Formula; Space group; System; Theory; Calculated VBM–CBM gap [eV]
tetragonal LaNiSb₂; P4/nmm, No. 129; -; r2SCAN; 0.0
monoclinic InThF₇; C2, No. 5; -; HSE06; 7.0
trigonal Li₂GeN₂; P3̄m1, No. 164; -; HSE06; 4.0
triclinic Hf₄Nb₂O₁₃; P1, No. 1; -; HSE06; 3.9
cubic Na₂O (disodium oxide); Fm3̄m, No. 225; start: r²SCAN; GW (G0W0@r2SCAN); 4.6
cubic RbGaF₃; Fm3̄m, No. 225; -; HSE06; 5.0
PaIr; Cmcm; -; r2SCAN; 0.0
rhombohedral Mg₂NCl (magnesium nitride chloride); R3̄m, No. 166; -; HSE06; 3.6